Calculated properties

With LDA, we obtain for an isolated sheet of MoReS2Se2 (Cm, #8) (1 ML) (remark: doubtful) a vacuum work function of 4.87 eV.